Calculated properties

| formula | symmetry | system | method | remark | result |
|---|---|---|---|---|---|
| HNMe2 adsorbed on Ge(100)-(2×1), with one SH and one H on each dimer, and every SH on the same side of the row | - | coverage 0.78 per nm², reacted: C2H8N (with H from the surface, unbound) | HSE06-D3//r2SCAN+rVV10 | not checked against measurements; other products may be lower | reactive chemisorption energy, gas-phase reference (negative = exothermic) -0.82 eV |
| 2H-MoS2 | P63/mmc | Ta on Mo's site next to interstitial H, 2H polytype, at the measured lattice, charge 0 | DFT-r2SCAN | - | average net Bader charge of 4 sulfur atoms at a distance of 2.3 Å from the defect centre -0.68 e; average net Bader charge of 2 molybdenum atoms at a distance of 2.4 Å from the defect centre 1.31 e; mean Bader charge on the 2 S atoms in the lower-valued of 2 groups at 3.2 Å from the defect centre -0.71 e; mean Bader charge on the 2 S atoms in the higher-valued of 2 groups at 3.2 Å from the defect centre -0.59 e; average net Bader charge of 2 molybdenum atoms at a distance of 3.3 Å from the defect centre 1.23 e; average net Bader charge of 2 molybdenum atoms at a distance of 4.0 Å from the defect centre 1.22 e |
| N_3≡Ge configuration, Ge substituting for the dangling-bond Ga, near the interface of Si$_{3}$N$_{4}$ on the polar GaN faces | - | 0.6 Å deep in GaN, interface 1, Ga-face (0001) GaN/Si$_{3}$N$_{4}$ | TASK | one site in one model; the same calculation in HSE06 missed its lab check | (+2/+1) charge transition level above the VBM of GaN 0.50 eV; (+1/0) charge transition level above the VBM of GaN 0.98 eV |
| amorphous indium gallium oxide with an atomic In:Ga ratio of 1:2 | - | O atom (bonded to 3 Ga; 3.04 Å from the defect) at an O vacancy (charge 0; the missing O was bonded to 2 In and 2 Ga; nearest metals Ga at 1.5 Å, In at 1.8 Å, In at 2.2 Å, Ga at 2.5 Å and Ga at 3.7 Å) | DFT-r2SCAN | not checked against measurements; a learned potential made the glass; with the core hole its sign may differ | initial-state O 1s core-level binding energy shift relative to the O average in the defect-free film -0.25 eV; initial-state contribution to the O 1s binding energy shift, referenced to the same atom with no defect present -0.15 eV |
| vitreous Hf$_{2}$Si$_{2}$O$_{5}$N$_{2}$ | - | reaction Hf-N + HCl → Hf-Cl + H-N of one molecule with one Hf-N bond, at one 2.17 Å bond picked as typical, with the attacked Hf bonded to 3 N and 5 O, and the leaving N to 1 Si and 3 Hf at angles of 90°, 109° and 125° to the bond | rev-vdW-DF2 on r2SCAN+rVV10 geometries | the same calculation in r2SCAN+rVV10 missed its lab check on reaction energies; a learned potential made the glass; other bonds change too; the search is unsure in glasses with a metal; the molecule falls apart with no barrier; the attacked bond doesn't fully break | reaction energy relative to the gas-phase molecule and the pristine glass (negative = exothermic) 1.60 eV |
| baddeleyite-type HfO$_{2}$ | - | In atom occupying a Hf lattice site complexed with a F atom occupying an O lattice site, charge -1, spin 1/2, on the O site with 3 Hf at a mean 2.08 Å, about C1 symmetry, nucleus: O with 3 Hf at 2.07 to 2.19 Å and 1 In at 2.41 Å, 2.41 Å from the atom with the most spin | DFT-HSE06 | this charge is never the stable one | isotropic ¹⁷O HFCC -77.8 MHz; ¹⁷O dipolar hyperfine coupling T (A∥ = a$_{iso}$ + 2T) -3.42 MHz; electric quadrupole interaction constant eQV_zz/h of O-17 -0.96 MHz; quadrupolar asymmetry parameter η$_{Q}$ 0.17; Voronoi atomic spin population ρ 0.053 electrons; N$_{s}$↑ − N$_{s}$↓ in the atom's PAW sphere 0.008 electrons |
| amorphous Ga-Zn oxide (Ga:Zn = 1:1) | - | O atom (bonded to 1 Ga and 3 Zn; 3.15 Å from the defect) at interstitial H (charge +1; as a hydroxyl; nearest metals Zn at 2.3 Å, Zn at 2.3 Å, Ga at 2.4 Å, Zn at 2.5 Å and Ga at 3.0 Å) | HSE06 on r2SCAN geometries | such values missed their lab check; a learned potential made the glass | ¹⁷O C_Q 2.82 MHz |
| the reaction CH3CHNCH3* → CH3CNCH3* + H* on Al-terminated NiAl(100) | - | - | harmonic transition-state theory on optB88-vdW//rev-vdW-DF2 | the same calculation in rev-vdW-DF2 missed its lab check on barriers | log10 of the forward rate constant in s⁻¹ at 200 °C 9.1; log10 of the forward rate constant in s⁻¹ at 300 °C 9.9; log10 of the forward rate constant in s⁻¹ at 400 °C 10.4; log10(k$_{rev}$/s⁻¹) at 300 °C, per site at unit coverages 6.5; log10 of the reactive sticking probability at 300 °C 0.0 |
| gas-phase ligand exchange Rh(Me-amd)(CO)2 + GeH4 → RhH(CO)2 + GeH3N(C(CH3)(NCH3))(CH3) | - | Me-amd: N,N'-dimethylacetamidinate | transition-state theory with Eckart tunneling on ωB97M-V//ωB97X-D3(BJ) | not checked against measurements | log10 per-collision reaction probability (HPL, 100 °C) -14.0; log10 per-collision reaction probability (HPL, 200 °C) -11.2; log10 per-collision reaction probability (HPL, 300 °C) -10.0; log10 per-collision reaction probability (HPL, 400 °C) -9.1 |
| BH2 adsorbed on Rh(211) precovered with 1.7 acac per nm² | - | 1.78 nm² cell, acac: acetylacetonate | r2SCAN+rVV10//rev-vdW-DF2 | the same calculation in rev-vdW-DF2 missed its lab check on clean surfaces; an adsorbed state may be short-lived; the slab's lower magnetic state isn't used | formation energy w.r.t. BH$_{3}$(g) + H$_{2}$(g) -2.78 eV |
| RuF5 adsorbed on Ru(0001) with a precoverage of 7.9 NH nm⁻² | - | slab cell with a surface area of 1.02 nm² | rev-vdW-DF2 | the layer rearranges into a higher form than its reference, and a lower one may exist | shortest bond from adsorbate Ru to surface Ru 2.54 Å; nearest surface Ru distance from adsorbate F 2.17 Å; r$_{max}$(Ru–F), adsorbate-internal bonds 2.07 Å |
| O at an interstitial site in amorphous In-Ga oxide (In:Ga = 1:1 at. ratio) | - | at a site where it relaxes in charge state 0 to a peroxide ion, with O–In bonds of 2.26, 2.31 and 2.41 Å on one O and 2.16 and 2.30 Å on the other | DFT-r2SCAN | a learned potential made the glass; not checked against measurements, and a related check on crystals missed; a single hole may be bound too weakly; one site in one model; a lower form of another sort isn't counted | (0/-) CTL below the CBM 0.75 eV; (-/2-) CTL below the CBM 1.23 eV; (0/-) CTL above the VBM 0.72 eV; (-/2-) CTL above the VBM 0.25 eV |
| C | Fd-3m | Mg on C's site next to O on C's site, charge -1, spin 1/2, about Cs symmetry, nucleus: O with 2 C at 1.42 Å and 1 Mg at 1.75 Å, part of the defect, 2.06 Å from the atom with the most spin | DFT-HSE06 | - | ¹⁷O A-tensor eigenvalue of smallest magnitude -180 MHz; intermediate-magnitude principal value of the ¹⁷O hyperfine tensor -180 MHz; largest-magnitude principal value of the ¹⁷O hyperfine tensor -219 MHz; core-polarization contribution to the ¹⁷O isotropic hyperfine coupling constant 7.10 MHz |
| monoclinic ZrO$_{2}$ | P2$_{1}$/c | Mg atom occupying a Zr lattice site complexed with a Cl atom occupying an O lattice site, charge -2, spin 1/2, on the O site with 3 Zr at a mean 2.09 Å, about C1 symmetry, nucleus: Zr with 7 O at 2.04 to 2.30 Å, 5.63 Å from the atom with the most spin | DFT-HSE06 | - | Voronoi atomic spin population ρ 0.006 electrons; N$_{s}$↑ − N$_{s}$↓ in the atom's PAW sphere 0.001 electrons; d-projected spin magnetization within the atom's PAW sphere 0.005 electrons |
| amorphous indium zinc oxide with an atomic In:Zn ratio of 5:1 | - | O atom (bonded to 3 In and 1 Zn; 2.78 Å from the defect) (the lower in coupling of 2 such) at an O vacancy (charge 0; the missing O was bonded to 3 In; nearest metals In at 1.5 Å, In at 1.9 Å, In at 2.7 Å, In at 2.8 Å and Zn at 2.9 Å) | LAK on r2SCAN geometries | such values missed their lab check; a learned potential made the glass | ¹⁷O C_Q 1.20 MHz |
| amorphous gallium zinc oxide with an atomic Ga:Zn ratio of 2:1 | - | Zn atom (bonded to 3 O; to 4 O without the defect; 2.57 Å from the defect) at an O vacancy with one H 2.8 Å away (charge -1; as H on metal; the missing O was bonded to 2 Ga and 1 Zn; the metals nearest to the vacant site are Ga at 1.5 Å, Ga at 1.5 Å, Zn at 2.6 Å, Ga at 3.5 Å and Zn at 3.5 Å) | DFT-r2SCAN | not checked against measurements; a learned potential made the glass; metals trap two of the electrons; without the cell's charged background, about 0.2 eV higher per unit of positive charge; with the core hole its sign may differ | initial-state Zn 1s core-level binding energy shift relative to the Zn average in the defect-free film 0.30 eV; initial-state contribution to the Zn 1s binding energy shift, referenced to the same atom with no defect present 0.93 eV |
| Co(CO)$_{2}$(NO)* dissociation into Co(CO)(NO)* and CO* on the Co/Si-terminated CoSi$_{2}$(110) surface | - | - | harmonic transition-state theory on optB88-vdW//rev-vdW-DF2 | the same calculation in rev-vdW-DF2 missed its lab check on barriers; the saddle has no imaginary mode on a rigid slab | log10 of the forward rate constant in s⁻¹ at 200 °C 12.2; log10 of the forward rate constant in s⁻¹ at 300 °C 12.2; log10 of the forward rate constant in s⁻¹ at 400 °C 12.3; log10(k$_{rev}$/s⁻¹) at 300 °C, per site at unit coverages 8.1 |
| CH$_{3}$OH on the (110) surface of molybdenum precovered with 5.3 chlorine atoms per nm² | - | periodic surface cell of 1.12 square nanometres | r2SCAN+rVV10//rev-vdW-DF2 | the same calculation in rev-vdW-DF2 missed its lab check on clean surfaces | binding energy to the surface (negative if bound) -0.78 eV; ΔE$_{ads}$ relative to the clean surface (positive = weaker adsorption) 0.18 eV |
| AlSb | F-43m | Br on Sb's site, with the pure elements as reservoirs | r2SCAN+rVV10 with HSE06 band edges | not checked against measurements | defect formation enthalpy with the Fermi energy at midgap 1.42 eV; favoured charge state with the Fermi energy at the middle of the band gap 2 e |
| reaction SiH3N(CH3)2* → N(CH3)2* + SiH3* on Ru/Si-terminated CsCl-type RuSi(110) precovered with 6.2 CO per nm² | - | periodic surface cell of 0.97 square nanometres | harmonic transition-state theory on optB88-vdW//rev-vdW-DF2 | the same calculation in rev-vdW-DF2 missed its lab check on clean surfaces' barriers; the surface itself rearranges; no saddle was found on the path; may be too fast, as any rise to the separated fragments isn't counted | log10 of the unblocked reaction probability per gas-surface encounter at 300 °C (no blocking by the layer) -0.1 |
| individual Co atom on the (110) surface of Ir | - | - | transition-state theory on RPBE with PBEsol's prefactor | the same calculation in r2SCAN+rVV10 missed its lab check on barriers | single-path hopping rate in the most favorable direction at 25 °C 710 s⁻¹; single-path hopping rate in the most favorable direction at 100 °C 57000 s⁻¹; single-path hopping rate in the most favorable direction at 250 °C 8.4e+06 s⁻¹; single-path hopping rate in the most favorable direction at 400 °C 1.3e+08 s⁻¹ |
| substitutional Hf replacing one Ti atom at a depth of 4.2 Å beneath the TiN(100) surface | - | - | BEEF-vdW on rescaled rev-vdW-DF2 geometries | the same calculation in rev-vdW-DF2 missed its lab check on pure metals | substitution energy of Hf for Ti relative to bulk Hf and bulk Ti 0.21 eV |
| pristine (111) facet of Al | - | ordered monolayer of the alcohol C12H26O (R-OH → RO* + ½ H2, R = dodecyl), areal density 3.63 nm⁻², 1-molecule supercell | BEEF-vdW on rev-vdW-DF2 geometries | not checked against measurements | surface work function prior to functionalisation 4.29 eV |
| one Bi atom on free-standing pristine monolayer 1T-ZrS2 | - | at its deepest site | r2SCAN+rVV10 | the spin state depends on the k-mesh | Hirshfeld magnetic moment of Bi 1.80 μ_B; total magnetic moment 3 μ_B |
| HfO2/SiO2 on Si0.5Ge0.5(001) strained to Si | - | added Cl atom (bonded to 1 Si at 2.07 Å; 0.4 Å into the amorphous SiO2 from the Si0.5Ge0.5/SiO2 interface at the channel's upper face) at a Si dangling bond (backed by one Ge, one O and one Si) with added Cl (charge 0; 0.2 Å into the Si0.5Ge0.5 from the Si0.5Ge0.5/SiO2 interface at the channel's upper face) in a stack | DFT-HSE06 | one small model of the interface; the alloy is an ordered stand-in | IAO-derived net atomic charge q(Cl) in the ground state -0.28 e |
| α-quartz SiO$_{2}$ | - | Sn atom occupying a Si lattice site complexed with a S atom occupying an O lattice site, charge +1, spin 1/2, about C1 symmetry, nucleus: O with 2 Si at 1.62 Å, 3.3 Å from the atom with the most spin | PBEsol on HSE06 geometries | - | isotropic ¹⁷O HFCC -5.59 MHz; ¹⁷O dipolar hyperfine coupling T (A∥ = a$_{iso}$ + 2T) -2.74 MHz; electric quadrupole interaction constant eQV_zz/h of O-17 -4.91 MHz; Voronoi atomic spin population ρ 0.020 electrons |
| 4H-SiC | P63mc | Re on C's site, 4H polytype, quasi-cubic (k) C site, charge +1, 2 unpaired electrons, Re relaxed off the site, no free-carrier scattering, 1e20 defects/cm³, averaged over directions | r2SCAN + T-matrix and Boltzmann transport | this method missed its lab check on dopants that give free carriers; leaves out scattering by the defect's spin or reorientation | lattice thermal conductivity κ$_{L}$ at room temperature in the mass-only approximation for defect scattering 133 W/mK |
| zinc-blende GaAs | - | interstitial H complexed with the As vacancy, charge 0, Cs symmetry, local vibrational mode: the highest of 3, mainly a stretch of Ga-H | DFT-r2SCAN | the cell may be too small | harmonic wavenumber 1798 cm^-1; vibrational wavenumber in the harmonic approximation using a cell with 64 sites and a single k point 1870 cm^-1; wavenumber ν̃ in the harmonic approximation for ²H on the defect's H site 1280 cm^-1 |
| α-Al$_{2}$O$_{3}$ | - | As atom occupying an Al lattice site, spin state with total moment 1 μB for defect charge -3 and 0 μB for defect charge -4, metastable form of the defect at charge -4 | DFT-r2SCAN | one charge is never the lowest (negative U); an unsure charge correction; such energies were too low in their lab check | vertical photoionization energy for electron emission from charge state -4 2.20 eV; vertical emission energy for radiative hole capture at charge state -4 4.95 eV |
| hydroxylated hexagonal La2O3(0001), with 10.0 OH per nm² | - | surface O atom (bonded to 3 La, and to Al of the adsorbate; 0.3 Å below the adsorbate-free surface's top heavy atom; one of 2 alike) beside the adsorbed product of the step O-H* + O-AlEt2* → (O)2AlEt* + C2H6 (earlier: AlEt3 monomer binds at O-H and loses Et as C2H6), coverage 0.83 per nm² | r2SCAN+rVV10 | one of several forms of this termination; the surface is metastable, as it has a lower form; the product may have lower forms | distance from O to its nearest bonded La neighbour 2.33 Å; longest O–La bond length 2.93 Å; surface–adsorbate O–Al bond length 1.77 Å |
| bare Cu(110) | - | ordered monolayer of the amine C4H11N (R-NH2 → RNH2*, R = butyl), 3.72 molecules per nm², 1 per cell | rev-vdW-DF2 | this kind of calculation missed its lab check; such changes were mostly too negative; a thicker slab binds a little more weakly | work-function modification Δϕ due to the coating -2.09 eV |
| α-quartz GeO2 | P3121 | Si on Ge's site next to Si on Ge's site, charge 0, C1 symmetry, local vibrational mode: the 9th highest of 16, in a phonon gap | DFT-r2SCAN | - | mode kinetic energy fraction on O at 1.62 Å from the defect Si atom (higher value of 2 such neighbors) 0.05; kinetic energy distribution (KED) fraction for the 3rd most contributing of 3 O atoms located 1.63 Å from the defect Si 0.04; fraction of the mode's kinetic energy on an O atom 1.62 Å from the defect's Si (smaller fraction of 2 such atoms) 0.03; vibration angle from the c-axis for the other defect Si atom 35 deg |